First-principles data

## Hf2ZrCo3Zn3In3 (Imm2)
AM05 results
remark: doubtful: it includes the strain energy of another functional's geometry
mixing energy relative to ZrCoZnIn and HfCoZnIn in the F-43m structure: -0.477 meV atom⁻¹